DFT results

When a sheet of GaS is calculated with DFT-r2SCAN (remark: doubtful), the direction-averaged hole mass mh (harmonic mean) is 3.539 mₑ.
When fluorite cadmium(II) fluoride [Fm-3m, no. 225] (P = 8 GPa) is calculated with DFT-PBE, the direction-averaged hole mass mh (harmonic mean) is 2.890 mₑ.
When HgZnS2 [P63mc, no. 186] (shear strain of +4.5% between the [1-100] and [0001] directions) is calculated with DFT-r2SCAN, the direction-averaged hole mass mh (harmonic mean) is 0.287 mₑ, the energy difference ΔE with respect to the unstrained lattice is 2.893 meV per atom and the shear stress τ is 0.913 GPa.
We ran DFT (LDA) on Zn2HfGeO6 [R3, no. 146] and found that its direction-averaged hole mass mh (harmonic mean) is 3.671 mₑ.